r²SCAN+D3(BJ) predicts that a Rh atom occupying an Al lattice site (Rh_Al) in γ′-Pt3Al (1-in-8 replacement) has a density of states within about 0.4 eV of the Fermi level of 0.756 states/eV per atom.
BEEF-vdW predicts that a neutral O interstitial (O_i) in Mn5PtNi6 [Pmmm] (24-site supercell) has a density of states within about 0.4 eV of the Fermi level of 0.898 states/eV per atom, a spin polarisation near the Fermi level of 12.33 %, a net spin moment of the cell of 42.4 μB and a largest spin moment on one atom of 3.398 μB.
HSE06 gives ordered AlP0.5As0.5 [C2/m] a density of states within about 0.4 eV of the Fermi level of 0.140 states/eV per atom.
MS-PBEl predicts that a neutral Fe-on-La antisite in La2FeZnO6 [R-3] (40-atom cell) has a density of states within about 0.4 eV of the Fermi level of 0.100 states/eV per atom, a spin polarisation near the Fermi level of -97.14 %, a net spin moment of the cell of 13 μB and a largest spin moment on one atom of 4.043 μB.
rVV10 gives a P atom occupying a S lattice site (P_S) (next to 2 Mo and 1 W) in W2TiMoS8 [Pmm2] (1-in-32 replacement) a density of states within about 0.4 eV of the Fermi level of 0.381 states/eV per atom.
PBEsol predicts that MnCo2CuN [P2/m] has a density of states within about 0.4 eV of the Fermi level of 0.947 states/eV per atom, a spin polarisation near the Fermi level of -20.36 % and a largest spin moment on one atom of 2.108 μB.
HSE06 gives a Pd atom occupying a Cu lattice site (Pd_Cu) in YbCuSb [P6_3/mmc] (1-in-8 replacement) (remark: doubtful) a density of states within about 0.4 eV of the Fermi level of 0.242 states/eV per atom.
PBEsol predicts that Fe4B3 [C2/c] has a density of states within about 0.4 eV of the Fermi level of 0.684 states/eV per atom, a spin polarisation near the Fermi level of -31.00 % and a largest spin moment on one atom of 1.712 μB.
vdW-DF3-opt1 gives Bi substituting for Ir in Ba2IrGaN [P4/mmm] (1 in 6) a density of states within about 0.4 eV of the Fermi level of 0.638 states/eV per atom.
r2SCAN gives TiMnCoPt [F-43m] a density of states within about 0.4 eV of the Fermi level of 0.461 states/eV per atom, a spin polarisation near the Fermi level of 50.02 % and a largest spin moment on one atom of 3.867 μB.
LDA predicts that CaRh2Ge2 [I4/mmm] has a density of states within about 0.4 eV of the Fermi level of 0.366 states/eV per atom.
LDA predicts that Sc2PSe [R-3m] has a density of states within about 0.4 eV of the Fermi level of 0.398 states/eV per atom.
r2SCAN predicts that a neutral W antisite on the Ni site (W_Ni) (site 3 of 3) in WNi7 [P-6m2] (24-site supercell) (remark: doubtful: the average over energy may be far from the value at the Fermi level itself, and can even change the other way) has a density of states within about 0.4 eV of the Fermi level of 1.114 states/eV per atom.
optB88-vdW predicts that a Nb atom occupying a Hf lattice site (Nb_Hf) in Hf2Cr3Si [P6_3/mmc] (1-in-12 replacement) has a density of states within about 0.4 eV of the Fermi level of 0.872 states/eV per atom.
BEEF-vdW gives Fe3Co2Ni7 [C2] a density of states within about 0.4 eV of the Fermi level of 0.795 states/eV per atom, a spin polarisation near the Fermi level of -57.19 % and a largest spin moment on one atom of 2.776 μB.
r²SCAN+rVV10 predicts that SiC [Imm2] has a density of states within about 0.4 eV of the Fermi level of 0.196 states/eV per atom.
PBEsol gives TiHf2C2N [P3m1] a density of states within about 0.4 eV of the Fermi level of 0.221 states/eV per atom.
PBEsol predicts that Ge at a substitutional site (Ge_Fe) in fcc Fe [Fm-3m] (1-in-27 replacement) (remark: doubtful) has a density of states within about 0.4 eV of the Fermi level of 1.374 states/eV per atom, a spin polarisation near the Fermi level of -0.13 %, a net spin moment of the cell of 8.659 μB and a largest spin moment on one atom of 1.320 μB.
optB86b-vdW predicts that InNiGe [F-43m] has a density of states within about 0.4 eV of the Fermi level of 0.377 states/eV per atom.
r2SCAN gives ScHfN [P3m1] a density of states within about 0.4 eV of the Fermi level of 0.659 states/eV per atom.
WC predicts that CrFe4Rh [F-43m] (remark: doubtful) has a density of states within about 0.4 eV of the Fermi level of 0.966 states/eV per atom, a spin polarisation near the Fermi level of 11.00 % and a largest spin moment on one atom of 2.014 μB.
rSCAN predicts that NbMoB2 [Amm2] has a density of states within about 0.4 eV of the Fermi level of 0.364 states/eV per atom.
HSE06 gives Sr2NiRu3Ge4 [C222] a density of states within about 0.4 eV of the Fermi level of 0.362 states/eV per atom.
r²SCAN+SOC gives ZrAuAl2 [P4/mmm] a density of states within about 0.4 eV of the Fermi level of 0.377 states/eV per atom.
r2SCAN gives a Mg atom occupying a W lattice site (Mg_W) in hexagonal WN [P-6m2] (1-in-18 replacement) a density of states within about 0.4 eV of the Fermi level of 0.451 states/eV per atom.
HSE06 predicts that a neutral Cu monovacancy (V_Cu) (6-fold site) in Cu5Sn [F-43m] (24-site supercell) has a density of states within about 0.4 eV of the Fermi level of 0.319 states/eV per atom.
PBEsol predicts that AgSnBi [R-3m] has a density of states within about 0.4 eV of the Fermi level of 0.314 states/eV per atom.
LAK predicts that Zr3C2 [R-3m] has a density of states within about 0.4 eV of the Fermi level of 0.477 states/eV per atom.
r2SCAN gives a neutral Fe vacancy (site 1 of 2) in Fe3Al5 [P4/mmm] (32-atom cell) (remark: doubtful) a density of states within about 0.4 eV of the Fermi level of 0.675 states/eV per atom, a spin polarisation near the Fermi level of -4.68 %, a net spin moment of the cell of 0.860 μB and a largest spin moment on one atom of 0.948 μB.
BEEF-vdW predicts that a neutral Sr monovacancy (V_Sr) in Sr6Ga5N [R-3c] (24-site supercell) has a density of states within about 0.4 eV of the Fermi level of 0.372 states/eV per atom.
rVV10 predicts that a Sb atom occupying a Se lattice site (Sb_Se) (next to 3 Mo) in NbMo3S4Se4 [Pmm2] (1-in-8 replacement) has a density of states within about 0.4 eV of the Fermi level of 0.538 states/eV per atom.
r²SCAN+SOC gives L12 AuCu3 a density of states within about 0.4 eV of the Fermi level of 0.272 states/eV per atom.